Computed values

1. orthorhombic Au2Sn2Sb in Cmc21, #36, (010) surface plane, film 18.8 angstroms in thickness: GGA-PBEsol surface energy γ 0.56 J/m²
2. orthorhombic CdHg2S2Se in Cmc21, #36, (010) surface plane, film 3.6 angstroms in thickness: r²SCAN+SOC (remark: doubtful: it includes the strain energy of another functional's geometry) surface energy γ 0.21 J/m²
3. tetragonal ScAg2Zn in P4mm, #99, (110) surface plane, film 7.0 angstroms in thickness: r²SCAN surface energy γ 1.07 J/m²
4. tetragonal Pt2NiZn in I4/mmm, #139, (100) surface plane, film 5.8 angstroms in thickness: AM05 (remark: doubtful: it includes the strain energy of another functional's geometry) surface energy γ 2.38 J/m²
5. B2 cesium hydride, (110) surface plane, film 7.9 angstroms in thickness: vdW-DF-C09 surface energy γ 0.35 J/m²
6. triclinic Pt4Cu5Al in P-1, #2, (001) surface plane, film 11.5 angstroms in thickness: BEEF-vdW (remark: doubtful: it includes the strain energy of another functional's geometry) surface energy γ 1.63 J/m²
7. cubic VCo3 in Pm-3m, #221, (111) surface plane, film 8.0 angstroms in thickness: r²SCAN (remark: doubtful) surface energy γ 2.18 J/m²
8. monoclinic Cd2SeTe in Cm, #8, (010) surface plane, film 6.7 angstroms in thickness: GGA-PBEsol surface energy γ 0.27 J/m²
9. tetragonal SrNi4Sn2 in I4/mcm, #140, (101) surface plane, film 5.5 angstroms in thickness: r²SCAN surface energy γ 1.18 J/m²
10. monoclinic ScPb2BiO6 in P21/c, #14, (010) surface plane, film 11.7 angstroms in thickness: N12 (remark: doubtful: it includes the strain energy of another functional's geometry) surface energy γ 0.79 J/m²
11. hexagonal ZrCuAl in P-6m2, #187, (11-20) surface plane, film 6.3 angstroms in thickness: WC (remark: doubtful: it includes the strain energy of another functional's geometry) surface energy γ 2.10 J/m²
12. tetragonal LaNiGeN in P4/nmm, #129, (100) surface plane, film 5.7 angstroms in thickness: MACE-MPA-0 (machine-learned potential) surface energy γ 1.16 J/m²
13. Pb2CdSSe2 in Imm2, (100) surface, 10.3 Å film: PET-OMat-S (machine-learned potential) surface energy γ 0.43 J/m²
14. monoclinic CoTi2S4 in C2/m, #12, (001) surface plane, film 10.2 angstroms in thickness: HSE (remark: doubtful: it includes the strain energy of another functional's geometry) surface energy γ 1.59 J/m²
15. Ru2NiCu in P4/mmm, (110) surface, 5.4 Å film: r²SCAN surface energy γ 2.63 J/m²
16. orthorhombic CaMgPd in Pnma, #62, (010) surface plane, film 8.6 angstroms in thickness: GGA-PBEsol surface energy γ 0.96 J/m²
17. tetragonal CsLiCdTe2 in I-4m2, #119, (100) surface plane, film 6.9 angstroms in thickness: HSE surface energy γ 0.38 J/m²
18. tetragonal Cu2Al in I41/amd, #141, (001) surface plane, film 5.6 angstroms in thickness: r²SCAN+D3(BJ)-ATM surface energy γ 1.86 J/m²
19. trigonal FrRb2Br3 in P-3m1, #164, (10-10) surface plane, film 4.3 angstroms in thickness: r²SCAN+SOC (remark: doubtful: it includes the strain energy of another functional's geometry) surface energy γ 0.23 J/m²
20. tetragonal YZrZn2 in P4/mmm, #123, (110) surface plane, film 7.2 angstroms in thickness: MACE-MPA-0 (machine-learned potential) surface energy γ 1.13 J/m²
21. cubic aluminum in P4132, #213, (001) surface plane, film 10.4 angstroms in thickness: r²SCAN+D4 surface energy γ 1.11 J/m² [experiment: Al (Fm-3m): mean surface energy 1.12 J/m²]
22. orthorhombic Rb2PdSe2 in Immm, #71, (100) surface plane, film 7.6 angstroms in thickness: MACE-MPA-0 (machine-learned potential) surface energy γ 0.47 J/m²
23. rhombohedral Mg3Au2Ag2 in R-3m, #166, (0001) surface plane, film 6.7 angstroms in thickness: r²SCAN surface energy γ 0.96 J/m²
24. tetragonal PdNi4Cu4 in I4/mmm, #139, (110) surface plane, film 10.7 angstroms in thickness: LDA (remark: doubtful: it includes the strain energy of another functional's geometry) surface energy γ 2.67 J/m²
25. orthorhombic Fe5Zn in Cmmm, #65, (010) surface plane, film 17.8 angstroms in thickness: MS-PBEl (remark: doubtful: it includes the strain energy of another functional's geometry) surface energy γ 2.70 J/m²
26. orthorhombic Mg8Au3Sn2 in Cmmm, #65, (010) surface plane, film 13.7 angstroms in thickness: r²SCAN surface energy γ 0.85 J/m²
27. orthorhombic CeAgSi2 in Cmcm, #63, (001) surface plane, film 6.2 angstroms in thickness: PET-OMat-S (machine-learned potential) surface energy γ 1.07 J/m²
28. tetragonal TiCoNiZn in I-4m2, #119, (100) surface plane, film 7.7 angstroms in thickness: r²SCAN+rVV10 surface energy γ 2.65 J/m²
29. orthorhombic NbRu3Ni2Al4 in Amm2, #38, (010) surface plane, film 8.4 angstroms in thickness: r²SCAN+rVV10 surface energy γ 2.49 J/m²
30. CdZnS2 in Pna21, (100) surface, 10.2 Å film: vdW-DF2 (remark: doubtful: it includes the strain energy of another functional's geometry) surface energy γ 0.44 J/m²
31. WIr8 in I4/mmm, (001) surface, 3.8 Å film: GGA-PBEsol surface energy γ 3.43 J/m²
32. Zr3AuC in Cmcm, (110) surface, 9.7 Å film: MACE-MPA-0 (machine-learned potential) surface energy γ 1.93 J/m²